DFT results

Crystal	Symmetry	System	Theory	Mean atomic volume [A^3/atom]
C6H9N3S2	P2_1, monoclinic	(001) plane strained biaxially by -1.2%	rVV10	11.3
ordered InAs0.875Sb0.125	P-4m2, tetragonal	(001) plane strained biaxially by +3.6%	HSE12	29.9
IrCr2SbO8	Cmmm	+0.75% uniaxial strain along [001]	PBEsol	10.4
Co2PtSiO4	Fmm2, orthorhombic	-	PET-OMat-S (machine-learned potential)	12.5